First-principles data

| Crystal | Space group | Functional | Bulk modulus [GPa] |
|---|---|---|---|
| Zr3NbC4 | Pm-3m | r2SCAN | 250 |
| GaAl2P3 | P3m1 | r²SCAN+rVV10 | 91 |
| SrMg4Sn2 | No. 136 | r2SCAN | 42 |
| Nb2Co3Ga | No. 194 | r2SCAN | 188 |
| La2B8O15 | P2/c | r2SCAN | 189 |
| Hf3SnO8 | No. 1 | r2SCAN | 215 |
| ScZrGe4 | Pmmn | r2SCAN | 100 |
| Na3Mg2SbS6 | No. 12 | r2SCAN | 50 |
| In3AsSe6 | No. 2 | r²SCAN+rVV10 | 26 |
| Pd3PtIn4 | Im-3m | r2SCAN | 141 |
| TiTaTc2 | No. 225 | r2SCAN | 244 |
| MoNiP | No. 189 | r2SCAN | 257 |
| NaSrAs | No. 189 | r2SCAN | 37 |
| Cd5Al2Te8 | No. 119 | r²SCAN+rVV10 | 36 |
| Na2Sr3P4 | No. 14 | r²SCAN+rVV10 | 43 |
| HgZnTeSe | No. 160 | r²SCAN+rVV10 | 53 |